Simulation summary

We ran DFT (LDA) on CSnY2 (P6_3/mmc) (remark: doubtful: it includes the strain energy of another functional's geometry) and found that its formation energy is -0.57 eV per atom.
We ran SevenNet-0 (machine-learned potential) on the (010) Ga2MgZn6 surface (Immm) (film thickness 11.1 Å) and found that its surface energy is 0.77 J/m².
We ran DFT-PBEsol on Ta7V6 (R-3m) and found that its volume is 15.7 Å³ per atom.
We ran DFT-HSE06 on an ultrathin sheet of Bi3Ga2SbTe9 (Cm) (1-layer) (remark: doubtful) and found that its ionization potential is 5.27 eV.
We ran r²SCAN+D4 on BaMgO2 (P4/nmm) (remark: doubtful) and found that its hole mass (harmonic mean over directions) is 1.547 m_e.
When FeGeRh2 (I4/mmm) is calculated with DFT-r2SCAN, the longitudinal speed of sound in a polycrystal is 5.645 km/s, the transverse speed of sound in a polycrystal is 2.789 km/s and the elastic Debye temperature is 391.7 K.
We ran r²SCAN+rVV10 on the Pd_Pt defect in Al3AuPt2Zr3 (P31m) (substitution level 1/6) and found that its density of states within about 0.4 eV of the Fermi level is 0.482 states/eV per atom.
When the Zn_Pd defect in AgPd2Sn (P4/mmm) (substitution level 1/16) is calculated with DFT (LDA) (remark: doubtful: it includes the strain energy of another functional's geometry), the substitution energy is 0.74 eV.